First-principles data

Q: What does r²SCAN+rVV10 give for the reaction Hf(NMe2)4 → HfC8H24N4(H)* (in which the surface's O-H bond parts, with what it took from the surface in brackets; Hf(NMe2)4 = tetrakis(dimethylamido)hafnium) at a full inhibitor layer of butanoic acid (bound by nPrCOOH + OH* → C4H7O2* + H2O; 5.0 per nm²), less one molecule per cell, on amorphous HfO₂ with 6.7 OH/nm² (1.19 nm² supercell) (remark: not checked against measurements; a product has no bond to the surface, and might desorb; one patch of a glass that a learned potential made)?
A: The final-state energy with products adsorbed, relative to reactants at infinite separation is -0.06 eV.

Q: What does rev-vdW-DF2//r²SCAN+rVV10 give for the reaction [C6H5O3P]H* + Ru(EtCp)2 → [C6H5O3P]Ru(EtCp)* + EtCpH (Ru(EtCp)2 = bis(ethylcyclopentadienyl)ruthenium) at a full inhibitor layer of phenylphosphonic acid (bound by PhPO3H2 + OH* → PC6H6O3* + H2O; 3.4 per nm²) on amorphous SiO₂ with 4.1 OH/nm² (1.45 nm² supercell) (remark: not checked against measurements; one patch of a glass that a learned potential made; the slab has a lower form)?
A: The final-state energy with products adsorbed, relative to reactants at infinite separation is 0.58 eV and the ΔE_rxn (separated reactants → separated products) is 1.38 eV.